DFT (PBE) gives the (0 1 0) CsNi$_{4}$H$_{2}$Se$_{2}$ surface in Cmmm, No. 65 (no spin) a γ$_{surf}$ of 0.18 J m-2.

r²SCAN+rVV10 gives the (2 1 0) Yb$_{3}$GeO surface in Pnma, No. 62 a γ$_{surf}$ of 1.33 J m-2.